First-principles data

NiSi (space group Fm-3m) by optB86b-vdW => density of states within about 0.2 eV of the Fermi level 0.579 states/eV per atom, mean Fermi velocity 8.072 10⁵ m/s, energy relative to the P213 structure 404.3 meV/atom
NiRhRu2 (space group Pmmm) by PET-OMat-S (machine-learned potential) => formation energy 0.12 eV/atom
ZnMg7O8 (space group P2/m), at a pressure of 1.5 GPa by PBE+D3(BJ) => computed smallest direct gap 3.840 eV
In2GeSiO7 (space group Cm) by DFT (PBEsol) => formation energy -1.97 eV/atom
RuTaN2 (space group P-6) by DFT (PBE) => computed band gap 0.00 eV
PdPtGdAs2 (space group P4/nmm) by PBE+U => largest spin moment on one atom 6.910 μB
MoAl2O6 (space group P42/mnm) by CHGNet 0.3.0 (machine-learned potential) => lowest optical phonon at the zone centre (negative if imaginary) 94.37 cm⁻¹
In2Ga2AlP5 (space group C222) by DFT (r2SCAN) => hole mass (harmonic mean over directions) 0.248 m_e, energy relative to the Imm2 order 0.398 meV/atom
SiGe3N4O2 (space group P1), uniaxial strain ∥ [010]: -1.6% by DFT (PBE) => mean electron effective mass 0.37 m_e
AlTi4Si3 (space group I4/mmm) by DFT (r2SCAN) => density of states within about 0.2 eV of the Fermi level 0.512 states/eV per atom
Ga5InP6 (space group Cm), -1.5% equibiaxial strain in (001) by GFN1-xTB (tight binding) => volume 22.6 Å³/atom
WNb2CN2 (space group Cm) by DFT (PBE) => volume 10.8 Å³/atom